Calculated properties

ordered Sn0.75Si0.25O2 (R-3)
functional: HSE06@PBE
calculated band gap Eg: 3.0 eV

YBr3 (C2/m)
functional: PBE+D3(BJ)
calculated band gap Eg: 3.6 eV